Task: estimate the r2SCAN meta-GGA result for Cd on Ga's site next to P on N's site in wurtzite GaN (P63mc) (in its lowest form at each charge) (remark: the pair may not be bound; its two charges lie on unlike sites or axes; not checked against measurements).
Answer: transition level above valence band (0/-1) 0.95 eV, pressure coefficient of the transition level's height above the valence band (0/-1) 7 meV/GPa and pressure coefficient of the transition level's depth below the conduction band (0/-1) 29 meV/GPa

Task: estimate the HSE06 hybrid DFT result for boron at an interstitial site in Ga3AlP4 (#215) (ordered alloy) (remark: a lower state may be missing; this method missed its lab check).
Answer: transition level above valence band (+1/-1) 1.56 eV and transition level below conduction band (+1/-1) 0.72 eV

Q: What does DD-RSH-CAM give for aluminum at an interstitial site in HfZrO4 (#2) (ordered alloy) (remark: a lower state may be missing; a charge may not be stable; this method missed its lab check)?
A: The transition level above valence band (+1/0) is 5.85 eV, the transition level below conduction band (+1/0) is 0.67 eV, the transition level above valence band (0/-1) is 5.96 eV and the transition level below conduction band (0/-1) is 0.57 eV.

Task: estimate the DD-RSH-CAM result for manganese at an interstitial site in tetragonal perovskite BaTiO3 (remark: the perfect host is probably unstable at 0 K; a lower state may be missing; less sure for a partly filled d or f shell; this method missed its lab check).
Answer: transition level above valence band (+3/+2) 3.13 eV, transition level below conduction band (+3/+2) 1.18 eV, transition level above valence band (+2/+1) 3.66 eV and transition level below conduction band (+2/+1) 0.66 eV

Task: estimate the r2SCAN+rVV10 with spin–orbit coupling result for an adatom of Ni on the S face on free-standing monolayer MoSSe (Janus 2H) (remark: such values missed their lab check).
Answer: transition level above valence band (+1/0) 0.05 eV, transition level below conduction band (+1/0) 1.54 eV and transition level relative to the vacuum level (+1/0) -5.76 eV

Q: What does DD-RSH-CAM give for oxygen at an interstitial site in Zn4SeS3 (#215) (ordered alloy) (remark: a lower state may be missing; this method missed its lab check)?
A: The transition level above valence band (+2/+1) is 0.45 eV, the transition level below conduction band (+2/+1) is 3.26 eV, the transition level above valence band (+1/0) is 0.71 eV, the transition level below conduction band (+1/0) is 2.99 eV, the transition level above valence band (0/-2) is 2.25 eV and the transition level below conduction band (0/-2) is 1.46 eV.

Q: What does r2SCAN with HSE06 band edges give for interstitial Pt in GaAl3P4 (P-43m) (an ordered alloy) (remark: a lower state may be missing; spin-orbit coupling matters here, and is left out; less sure for a partly filled d or f shell; a charge may not be stable)?
A: The transition level above valence band (+2/+1) is 0.12 eV and the transition level below conduction band (+2/+1) is 2.18 eV.

Task: estimate the G0W0 from r2SCAN + r2SCAN relaxation energies result for Ir on Si's site in Si2CN4 (Aea2) (remark: spin-orbit coupling matters here, and is left out; less sure for a partly filled d or f shell; the host's gap may be too narrow; not converged with the cell's size; not checked against measurements).
Answer: transition level above valence band (+1/0) 1.89 eV, transition level above valence band (0/-1) 3.22 eV and transition level above valence band (-1/-2) 4.71 eV

Q: What does r2SCAN meta-GGA give for a defect pair of a carbon-on-oxygen substitution and a strontium-on-zirconium substitution in m-ZrO2 (lowest-energy structure taken separately for each charge) (remark: its two charges lie on unlike sites or axes; not checked against measurements)?
A: The transition level above valence band (+2/0) is 2.46 eV, the pressure coefficient of the transition level's height above the valence band (+2/0) is -3 meV/GPa and the pressure coefficient of the transition level's depth below the conduction band (+2/0) is 3 meV/GPa.

Task: estimate the G0W0 from r2SCAN + r2SCAN+rVV10 relaxation energies result for carbon at an interstitial site in 2H-MoSe2 (remark: not converged with the cell's size; a lower state may be missing; a charge may not be stable; not checked against measurements).
Answer: transition level above valence band (+1/0) -0.02 eV

Q: What does HSE06 on r2SCAN geometries give for an additional rhodium atom in the amorphous Sc2O3 matrix (average of the lowest-energy sites of the cells) (remark: not checked against measurements; a learned potential made the glass)?
A: The transition level above valence band (+3/+2) is 2.16 eV, the transition level above valence band (+2/+1) is 2.68 eV, the transition level above valence band (+1/0) is 3.57 eV and the transition level above valence band (0/-1) is 3.68 eV.

Q: What does DD-RSH-CAM give for Pd on Dy's site in Dy2O3 (Ia-3) (on the 8a site with 6 O neighbours at a mean 2.28 Å) (remark: less sure for a partly filled d or f shell; the carriers may be the host's own; a charge may not be stable; the host's gap may be too wide)?
A: The transition level above valence band (+3/+1) is 1.12 eV and the transition level below conduction band (+3/+1) is 5.60 eV.

Q: What does r2SCAN meta-GGA give for a sulfur-on-oxygen substitution in tetragonal rutile SnO2 (total magnetization (μB): 0 for q = +6, 1 for q = +5, metastable minimum for q = +5) (remark: it has rearranged away from the named sites; one charge is never the lowest (negative U); the same atoms are lower as another defect; an unsure charge correction; this method missed its lab check)?
A: The transition level above valence band (+6/+5) is 0.66 eV and the transition level below conduction band (+6/+5) is 1.12 eV.

Q: What does HSE06 hybrid DFT give for C on Si's site next to Ge on Si's site in β-Si3N4 (P63/m) (net spin 0 μB at charge 0 and 1 μB at charge -1, in a metastable form at charge 0)?
A: The transition level above valence band (0/-1) is 4.09 eV and the transition level below conduction band (0/-1) is 1.67 eV.

Q: What does HSE06 hybrid DFT give for W on Ge's site in diamond-cubic Ge (Fd-3m) (net spin 2 μB at charge 0 and 1 μB at charge -1) (remark: the spin is unsure)?
A: The transition level above valence band (0/-1) is 0.72 eV and the transition level below conduction band (0/-1) is 0.07 eV.

Task: estimate the DD-r2SCAN result for a defect pair of an aluminum-on-silicon substitution and a carbon-on-silicon substitution in quartz (SiO2) (#154) (total spin moment of 1 μB in the 0 charge state and 0 μB in the -1 charge state).
Answer: transition level above valence band (0/-1) 3.93 eV and transition level below conduction band (0/-1) 6.65 eV